face-centered cubic Au, germanium at a substitutional site (Ge_Au), sublattice concentration 1/27; DFT-PBEsol (remark: doubtful); substitution energy: 0.1 eV
CuInCr4S8 (F-43m), As substituting for S (next to 3 Cr and 1 In), 1 in 16; DFT-r2SCAN; substitution energy: 2.2 eV
hP12-WB2, sulfur on the boron site (S_B) (site 3 of 3), sublattice concentration 1/32; PET-MAD-S 1.6 (machine-learned potential); substitution energy: 2.9 eV
Mn6ZnGeN2 (P4/mmm), Mg substituting for Zn, 1 in 4; DFT-PBEsol; substitution energy: 0.3 eV
orthorhombic La4Ir3Ga (Pmm2), cobalt on the iridium site (Co_Ir) (site 2 of 3), sublattice concentration 1/12; MACE-MPA-0 (machine-learned potential); substitution energy: 1.3 eV
monoclinic HfZrSn2S8 (C2/m), selenium on the sulfur site (Se_S) (next to 1 Hf, 1 Sn and 1 Zr), sublattice concentration 1/16; SCAN (remark: doubtful: it includes the strain energy of another functional's geometry); substitution energy: 0.3 eV
YbCu2 (P63/mmc), Pd substituting for Cu (site 1 of 2), 1 in 24; SG4; substitution energy: -1.2 eV
modified spinel Zn2SiO4, selenium on the oxygen site (Se_O) (site 1 of 4), sublattice concentration 1/16; r2SCAN+rVV10 (remark: doubtful: it includes the strain energy of another functional's geometry); substitution energy: 6.0 eV
hexagonal Nb4AuSiC2 (P-6m2), phosphorus on the carbon site (P_C), sublattice concentration 1/8; MS2 (remark: doubtful: it includes the strain energy of another functional's geometry); substitution energy: 1.0 eV
cubic NiSi2 (Fm-3m), ruthenium on the silicon site (Ru_Si), sublattice concentration 1/16; rev-vdW-DF2 (remark: doubtful: it includes the strain energy of another functional's geometry); substitution energy: 0.7 eV
monoclinic ScCu4Ga3O8 (P2/m), aluminum on the gallium site (Al_Ga) (site 3 of 3), sublattice concentration 1/6; PET-OMat-S (machine-learned potential); substitution energy: -2.8 eV
L12 Pt3Sn (Pm-3m), Y substituting for Sn, 1 in 8; r2SCAN+SOC; substitution energy: -2.6 eV